PdTe2 (P-3m1), (0001) surface | DFT (r2SCAN) | specific surface energy 0.18 J m-2
(105) Nd2SiS surface (I41/amd) | r²SCAN+rVV10 | specific surface energy 1.14 J m-2
(12-38) Ti3Ru4Si surface (R-3m) | DFT (r2SCAN) | specific surface energy 3.01 J m-2
(101) CuIn3 surface (P21/m) | DFT (r2SCAN) | specific surface energy 0.47 J m-2
(311) CaAg2In surface (Fm-3m) | DFT (r2SCAN) (remark: perhaps lowered by a distortion) | specific surface energy 0.82 J m-2
(01-12) Sr3Ga4O9 surface (R32) | DFT (r2SCAN) (remark: perhaps lowered by a distortion) | specific surface energy 0.73 J m-2
YPt2In (P63/mmc), (11-20) surface | DFT (r2SCAN) | specific surface energy 1.31 J m-2
(110) V3B2 surface (P4/mbm) | DFT (r2SCAN) | specific surface energy 4.08 J m-2